Calculated properties

When rhombohedral Bi2Se3 is calculated with optB86b-vdW, the D_calc is 7.50 g/cm^3 and the energy above the convex hull of competing phases is -69 meV atom⁻¹. In experiments on Bi2Se3 (R-3m), the density is 7.51 g/cm³ (tetradymite).
We ran r²SCAN on B2 LaMg and found that its E_form is -0.12 eV/atom. Measurements on LaMg (Pm-3m) find a formation enthalpy of -4.3 kcal/mol (298 K).
We ran r²SCAN on MgSnSb2 in I-42d and found that its bulk modulus B0 is 40 GPa.
We ran r2SCAN+rVV10 on RuHg7As16 in P1 and found that its cell volume per atom is 24.1 Å³/atom.
We ran r²SCAN on orthorhombic Sc2SiSe in Cmcm and found that its elastic shear modulus is 63 GPa and its Young's modulus is 154 GPa.
When cubic CrCu63 in Fm-3m (spin polarisation off) is calculated with r²SCAN, the cell volume per atom is 11.5 Å³/atom.
We ran GGA-PBEsol on rhombohedral Zr3O2 in R-3c and found that its elastic shear modulus is 109 GPa and its Young's modulus is 275 GPa.
We ran r²SCAN on rhombohedral Sc5SbTe4 in R-3m and found that its bulk modulus B0 is 68 GPa.